r2SCAN meta-GGA run on monoclinic CuAlCl₄ [P2/m], -2.4% uniaxial strain along [100] (remark: doubtful: it includes the strain energy of another functional's geometry) finished: energy relative to the unstrained cell = 3.813 meV/atom
PET-MAD-S 1.6 (machine-learned potential) run on rhombohedral HfZr₄CN₄ [R3m], +3% biaxial strain in the (0001) plane, other dimensions held finished: energy relative to the unstrained cell = 33.15 meV/atom, mean in-plane stress, positive in tension = 13.89 GPa
GGA-PBEsol run on orthorhombic Ag₅CuSn₂ [Pmm2], -1.5% biaxial strain in the (001) plane (remark: doubtful) finished: energy relative to the unstrained cell = 3.445 meV/atom
PET-OMAD-S (machine-learned potential) run on rhombohedral In₃GaSbP₃ [R3m], -0.5% biaxial strain in the (0001) plane finished: energy relative to the unstrained cell = 0.471 meV/atom, mean in-plane stress, positive in tension = -0.578 GPa